## cubic InAuLaSr in F-43m, #216
DFT (r2SCAN) results
DOS within ~0.4 eV of EF: 0.628 states/eV per atom

## monoclinic Hg2Zn2STe3 in Cm, #8
DFT (PBEsol) results
cell parameter a: 7.489 angstrom
b lattice parameter: 4.333 angstrom
lattice constant c: 14.27 angstrom
density ρ: 6.792 g cm⁻³
average distance from each atom to its closest neighbor: 2.603 angstrom
average distance from S to its 4 nearest neighbors: 2.590 angstrom

## Rh3Ru, film, in (100) orientation,, thickness ≈ 8 Å, Co substituted for the outermost Ru
DFT (r2SCAN) results
DOS within ~0.2 eV of EF: 1.351 states/eV per atom
degree of spin polarisation around EF: -8.50 %
highest spin moment of any atom: 2.248 μB

## monoclinic CoAsO4 in C2/m, #12, atomically thin sheet, 1 monolayer
rVV10 results
valence band maximum below the vacuum level: 7.37 eV